## antipolar orthorhombic (Pbca) Hf0.5Zr0.5O2 doped with 6.25 cat.% Gd, charge-compensated by oxygen vacancies on 1.56% of the O sites, film constrained in plane to the (111) net of the polar phase, biaxially strained by -3%, own lowest-energy orientation, alloy modeled by one Hf15Zr15Gd2O63 SQS
HSE06 on r²SCAN+rVV10 geometries results
remark: not checked against measurements; 4f levels left out
top of the occupied states relative to that of the polar orthorhombic Pca2_1 film, anion-aligned: -0.08 eV
CBM position referenced to the CBM of the polar Pca21 film, using anion alignment: -0.09 eV

## Si-doped m-ZrO2 (P21/c), 6.25 cat% Si, film constrained in plane to the (001) net of the polar phase, biaxially strained by -2%, own lowest-energy orientation, alloy modeled by one Zr30Si2O64 SQS
HSE06 on r²SCAN+rVV10 geometries results
remark: not checked against measurements; the monoclinic phase is strongly distorted
top of the occupied states relative to that of the polar orthorhombic Pca2_1 film, anion-aligned: -0.24 eV
CBM position referenced to the CBM of the polar Pca21 film, using anion alignment: 0.08 eV

## polar orthorhombic (Pca21) Hf0.5Zr0.5O2 with La on 6.25% of the cation sites and compensating vacancies on 1.56% of the O sites, film constrained in plane to the (111) net of the polar phase, biaxially strained by -2%, own lowest-energy orientation, alloy modeled by one Hf15Zr15La2O63 SQS
HSE06 on r²SCAN+rVV10 geometries results
remark: not checked against measurements
top of the occupied states relative to that of the polar orthorhombic Pca2_1 film, anion-aligned: 0.00 eV
CBM position referenced to the CBM of the polar Pca21 film, using anion alignment: 0.00 eV

## antipolar orthorhombic (Pbca) ZrO2 with Mg on 3.12% of the cation sites and compensating vacancies on 1.56% of the O sites, clamped to the polar phase's (111) plane at -3% biaxial strain, in its own lowest orientation, one quasi-random Zr31MgO63 cell
HSE06 on r²SCAN+rVV10 geometries results
remark: not checked against measurements
top of the occupied states relative to that of the polar orthorhombic Pca2_1 film, anion-aligned: -0.08 eV
CBM position referenced to the CBM of the polar Pca21 film, using anion alignment: 0.03 eV

## polar orthorhombic (Pca21) ZrO2 with Ca on 3.12% of the cation sites and compensating vacancies on 1.56% of the O sites, clamped to the polar phase's (111) plane at -3% biaxial strain, in its own lowest orientation, one quasi-random Zr31CaO63 cell
HSE06 on r²SCAN+rVV10 geometries results
remark: not checked against measurements
top of the occupied states relative to that of the polar orthorhombic Pca2_1 film, anion-aligned: 0.00 eV
CBM position referenced to the CBM of the polar Pca21 film, using anion alignment: -0.02 eV

## polar orthorhombic ZrO2 with Ce substituting for 6.25% of the cations, film constrained in plane to the (001) net of the polar phase, biaxially strained by -3%, own lowest-energy orientation, alloy modeled by one Zr30Ce2O64 SQS
HSE06 on r²SCAN+rVV10 geometries results
remark: not checked against measurements
top of the occupied states relative to that of the polar orthorhombic Pca2_1 film, anion-aligned: -0.10 eV
CBM position referenced to the CBM of the polar Pca21 film, using anion alignment: -0.13 eV

## polar orthorhombic (Pca21) Hf0.5Zr0.5O2 with Sc on 6.25% of the cation sites and compensating vacancies on 1.56% of the O sites, film constrained in plane to the (001) net of the polar phase, biaxially strained by -1%, own lowest-energy orientation, alloy modeled by one Hf15Zr15Sc2O63 SQS
HSE06 on r²SCAN+rVV10 geometries results
remark: not checked against measurements
top of the occupied states relative to that of the polar orthorhombic Pca2_1 film, anion-aligned: 0.00 eV
CBM position referenced to the CBM of the polar Pca21 film, using anion alignment: 0.00 eV

## monoclinic (P21/c) HfO2 with Mg on 3.12% of the cation sites and compensating vacancies on 1.56% of the O sites, clamped to the polar phase's (001) plane at -3% biaxial strain, in its own lowest orientation, one quasi-random Hf31MgO63 cell
HSE06 on r²SCAN+rVV10 geometries results
remark: not checked against measurements
top of the occupied states relative to that of the polar orthorhombic Pca2_1 film, anion-aligned: -0.06 eV
CBM position referenced to the CBM of the polar Pca21 film, using anion alignment: 0.13 eV

## polar orthorhombic (Pca21) HfO2 with Sc on 6.25% of the cation sites and compensating vacancies on 1.56% of the O sites, film constrained in plane to the (001) net of the polar phase, biaxially strained by -3%, own lowest-energy orientation, alloy modeled by one Hf30Sc2O63 SQS
HSE06 on r²SCAN+rVV10 geometries results
remark: not checked against measurements
top of the occupied states relative to that of the polar orthorhombic Pca2_1 film, anion-aligned: -0.16 eV
CBM position referenced to the CBM of the polar Pca21 film, using anion alignment: -0.07 eV

## Ti-doped m-HfO2 (P21/c), 6.25 cat% Ti, film constrained in plane to the (111) net of the polar phase, biaxially strained by +2%, own lowest-energy orientation, alloy modeled by one Hf30Ti2O64 SQS
HSE06 on r²SCAN+rVV10 geometries results
remark: not checked against measurements
top of the occupied states relative to that of the polar orthorhombic Pca2_1 film, anion-aligned: -0.12 eV
CBM position referenced to the CBM of the polar Pca21 film, using anion alignment: 0.08 eV

## tetragonal-phase ZrO2 with space group P42/nmc, +1% biaxial strain relative to the polar phase's (111) plane, lowest-energy orientation for this phase
HSE06 on r²SCAN+rVV10 geometries results
remark: not checked against measurements
top of the occupied states relative to that of the polar orthorhombic Pca2_1 film, anion-aligned: -0.21 eV
CBM position referenced to the CBM of the polar Pca21 film, using anion alignment: -0.01 eV

## O-deficient, Mg-doped monoclinic Hf0.5Zr0.5O2 (P21/c), 3.12% of cation sites holding Mg and 1.56% of O sites empty for charge neutrality, film constrained in plane to the (001) net of the polar phase, biaxially strained by +2%, own lowest-energy orientation, alloy modeled by one Zr16Hf15MgO63 SQS
HSE06 on r²SCAN+rVV10 geometries results
remark: not checked against measurements
top of the occupied states relative to that of the polar orthorhombic Pca2_1 film, anion-aligned: 0.08 eV
CBM position referenced to the CBM of the polar Pca21 film, using anion alignment: 0.26 eV

## polar orthorhombic (Pca21) Hf0.5Zr0.5O2 with Ge on 6.25% of the cation sites, clamped to the polar phase's (111) plane at -1% biaxial strain, in its own lowest orientation, one quasi-random Hf15Zr15Ge2O64 cell
HSE06 on r²SCAN+rVV10 geometries results
remark: not checked against measurements
top of the occupied states relative to that of the polar orthorhombic Pca2_1 film, anion-aligned: 0.00 eV
CBM position referenced to the CBM of the polar Pca21 film, using anion alignment: 0.00 eV

## tetragonal (P42/nmc) HfO2 with Al on 6.25% of the cation sites and compensating vacancies on 1.56% of the O sites, clamped to the polar phase's (001) plane at +2% biaxial strain, in its own lowest orientation, one quasi-random Hf30Al2O63 cell
HSE06 on r²SCAN+rVV10 geometries results
remark: not checked against measurements; the tetragonal cell is distorted, and is tetragonal only on average
top of the occupied states relative to that of the polar orthorhombic Pca2_1 film, anion-aligned: -0.07 eV
CBM position referenced to the CBM of the polar Pca21 film, using anion alignment: 0.57 eV

## polar orthorhombic (Pca21) ZrO2 with Ba on 3.12% of the cation sites and compensating vacancies on 1.56% of the O sites, film constrained in plane to the (111) net of the polar phase, biaxially strained by -1%, own lowest-energy orientation, alloy modeled by one Zr31BaO63 SQS
HSE06 on r²SCAN+rVV10 geometries results
remark: not checked against measurements
top of the occupied states relative to that of the polar orthorhombic Pca2_1 film, anion-aligned: 0.00 eV
CBM position referenced to the CBM of the polar Pca21 film, using anion alignment: 0.00 eV

## antipolar Pbca phase of Hf0.5Zr0.5O2, film constrained in plane to the (001) net of the polar phase, biaxially strained by +3%, own lowest-energy orientation, alloy modeled by one Hf16Zr16O64 SQS
HSE06 on r²SCAN+rVV10 geometries results
remark: not checked against measurements
top of the occupied states relative to that of the polar orthorhombic Pca2_1 film, anion-aligned: -0.08 eV
CBM position referenced to the CBM of the polar Pca21 film, using anion alignment: -0.33 eV

## polar orthorhombic (Pca21) Hf0.5Zr0.5O2 with uncompensated vacancies on 1.56% of the O sites, clamped to the polar phase's (001) plane at -2% biaxial strain, in its own lowest orientation, one quasi-random Hf16Zr16O63 cell
HSE06 on r²SCAN+rVV10 geometries results
remark: not checked against measurements
top of the occupied states relative to that of the polar orthorhombic Pca2_1 film, anion-aligned: 0.02 eV
CBM position referenced to the CBM of the polar Pca21 film, using anion alignment: -0.08 eV

## antipolar orthorhombic (Pbca) Hf0.5Zr0.5O2 with Al on 6.25% of the cation sites and compensating vacancies on 1.56% of the O sites, clamped to the polar phase's (111) plane at +1% biaxial strain, in its own lowest orientation, one quasi-random Hf15Zr15Al2O63 cell
HSE06 on r²SCAN+rVV10 geometries results
remark: not checked against measurements
top of the occupied states relative to that of the polar orthorhombic Pca2_1 film, anion-aligned: -0.01 eV
CBM position referenced to the CBM of the polar Pca21 film, using anion alignment: 0.27 eV

## polar orthorhombic (Pca21) HfO2, clamped to the polar phase's (001) plane at +1% biaxial strain, in its own lowest orientation
HSE06 on r²SCAN+rVV10 geometries results
remark: not checked against measurements
top of the occupied states relative to that of the polar orthorhombic Pca2_1 film, anion-aligned: -0.01 eV
CBM position referenced to the CBM of the polar Pca21 film, using anion alignment: -0.02 eV

## polar orthorhombic (Pca21) ZrO2 with Al on 6.25% of the cation sites and compensating vacancies on 1.56% of the O sites, clamped to the polar phase's (001) plane at -3% biaxial strain, in its own lowest orientation, one quasi-random Zr30Al2O63 cell
HSE06 on r²SCAN+rVV10 geometries results
remark: not checked against measurements
top of the occupied states relative to that of the polar orthorhombic Pca2_1 film, anion-aligned: -0.18 eV
CBM position referenced to the CBM of the polar Pca21 film, using anion alignment: -0.24 eV

## monoclinic (P21/c) Hf0.5Zr0.5O2 with Ca on 3.12% of the cation sites and compensating vacancies on 1.56% of the O sites, clamped to the polar phase's (001) plane at -3% biaxial strain, in its own lowest orientation, one quasi-random Zr16Hf15CaO63 cell
HSE06 on r²SCAN+rVV10 geometries results
remark: not checked against measurements
top of the occupied states relative to that of the polar orthorhombic Pca2_1 film, anion-aligned: -0.10 eV
CBM position referenced to the CBM of the polar Pca21 film, using anion alignment: 0.00 eV

## ZrO2 in the tetragonal P42/nmc structure with Sr replacing 3.12% of the cations, charge-balanced by vacancies on 1.56% of the O sites, film constrained in plane to the (111) net of the polar phase, biaxially strained by +3%, own lowest-energy orientation, alloy modeled by one Zr31SrO63 SQS
HSE06 on r²SCAN+rVV10 geometries results
remark: not checked against measurements; the tetragonal cell is distorted, and is tetragonal only on average
top of the occupied states relative to that of the polar orthorhombic Pca2_1 film, anion-aligned: -0.01 eV
CBM position referenced to the CBM of the polar Pca21 film, using anion alignment: 0.21 eV

## tetragonal (P42/nmc) Hf0.5Zr0.5O2 with Ga on 6.25% of the cation sites and compensating vacancies on 1.56% of the O sites, clamped to the polar phase's (111) plane at 0% biaxial strain, in its own lowest orientation, one quasi-random Hf15Zr15Ga2O63 cell
HSE06 on r²SCAN+rVV10 geometries results
remark: not checked against measurements; the tetragonal cell is distorted, and is tetragonal only on average
top of the occupied states relative to that of the polar orthorhombic Pca2_1 film, anion-aligned: -0.13 eV
CBM position referenced to the CBM of the polar Pca21 film, using anion alignment: 0.52 eV

## tetragonal (P42/nmc) Hf0.5Zr0.5O2 with Y on 6.25% of the cation sites and compensating vacancies on 1.56% of the O sites, clamped to the polar phase's (111) plane at -3% biaxial strain, in its own lowest orientation, one quasi-random Hf15Zr15Y2O63 cell
HSE06 on r²SCAN+rVV10 geometries results
remark: not checked against measurements; the tetragonal cell is distorted, and is tetragonal only on average
top of the occupied states relative to that of the polar orthorhombic Pca2_1 film, anion-aligned: -0.07 eV
CBM position referenced to the CBM of the polar Pca21 film, using anion alignment: 0.52 eV